First-principles data

We ran PBEsol0 on tetragonal lithium aluminum disulfide (space group I-42d) and found that its computed band gap is 5.15 eV.
We ran SevenNet-l3i5 (machine-learned potential) on TiV3N4 (space group Pm-3m) and found that its energy of formation is -1.18 eV per atom.
We ran OFR2 on a neutral As vacancy in Nb4NiAs (space group P4/mcc) (24-atom cell, from the pure elements) (remark: doubtful: it includes the strain energy of another functional's geometry) and found that its defect formation energy is 1.97 eV.
We ran r2SCAN on tetragonal Na2TlPS4(100) surface (space group I-42m) (14.1 Å film) and found that its ionization potential is 5.94 eV.